## Ba2InO3Cl (P4/nmm, tetragonal), (100) facet, d_slab = 6.3 Å
GGA-PBEsol results
E_vac − E_CBM: 2.96 eV

## VOF3, neutral O vacancy in a sheet, 40-atom cell
HISS results
remark: doubtful
E_vac − E_CBM: 6.05 eV

## Mg4CuO5 (I4/mmm), (110) surface, 4.2 Å film
HSE06 results
E_vac − E_CBM: 3.26 eV

## Ba2Se3 (P-1, triclinic), (010) facet, d_slab = 14.7 Å
GGA-PBEsol results
E_vac − E_CBM: 2.04 eV

## TlHfSe2Cl (P21/m, monoclinic), (100) facet, d_slab = 8.2 Å
N12 results
E_vac − E_CBM: 3.67 eV

## In2PAs (Pmn21, orthorhombic), (010) facet, d_slab = 17.0 Å
HSE06 results
E_vac − E_CBM: 4.01 eV

## SrAgBi (F-43m, cubic), (110) facet, d_slab = 12.5 Å
HISS+SOC results
E_vac − E_CBM: 3.21 eV

## Zn2STe (R3m, rhombohedral), (11-20) facet, d_slab = 6.1 Å
GGA-PBEsol results
E_vac − E_CBM: 3.80 eV

## In3AlN3P (P3m1), (11-20) surface, 3.5 Å film
r²SCAN results
E_vac − E_CBM: 3.59 eV

## MgCd4O5 (I4/mmm), (110) surface, 9.3 Å film
LDA results
E_vac − E_CBM: 4.89 eV

## KN3 (potassium azide) (R-3m, rhombohedral), (11-20) facet, d_slab = 6.2 Å
optB88-vdW results
E_vac − E_CBM: 0.81 eV

## In2PSb, (110) film, about 9 Å thick
HISS results
E_vac − E_CBM: 3.72 eV

## Fr2NaAlCl6 (Fm-3m), (110) surface, 10.9 Å film
r²SCAN+rVV10 results
E_vac − E_CBM: 2.39 eV

## Cd2ZnSeTe2 (Cm, monoclinic), (010) facet, d_slab = 8.8 Å
HSE06 results
E_vac − E_CBM: 3.60 eV

## MgCd4S3Se2 (R3m, rhombohedral), (11-20) facet, d_slab = 8.3 Å
HISS results
E_vac − E_CBM: 3.78 eV

## RbKCl2 (Fm-3m, cubic), (110) facet, d_slab = 8.1 Å
OFR2 results
E_vac − E_CBM: 1.02 eV

## CsKCd2Sb2 (P-3m1, trigonal), (11-20) facet, d_slab = 7.2 Å
HISS results
E_vac − E_CBM: 2.99 eV

## Sr2TeBr2 (R-3m), sheet, 3 layers
rVV10 results
E_vac − E_CBM: 3.21 eV

## PdTeO3 (P21/m, monoclinic), freestanding sheet, 2 layers thick
HSE06 results
E_vac − E_CBM: 3.05 eV

## Sr3P2 (strontium phosphide) (P-3m1, trigonal), (10-10) facet, d_slab = 13.2 Å
HISS+SOC results
E_vac − E_CBM: 3.25 eV

## Cd3Hg2STe4 (P1), (010) surface, 6.7 Å film
GGA-PBEsol results
E_vac − E_CBM: 3.98 eV

## AsSeCl (P21/m, monoclinic), freestanding sheet, 1L nanosheet
HSEsol results
E_vac − E_CBM: 4.73 eV

## RbKSb2S4 (C2, monoclinic), (100) facet, d_slab = 19.0 Å
r²SCAN+D3(BJ) results
E_vac − E_CBM: 2.96 eV

## hexagonal diamond Si (P63/mmc), (10-11) surface, 7.3 Å film, hydrogen-capped
TASK results
E_vac − E_CBM: 3.28 eV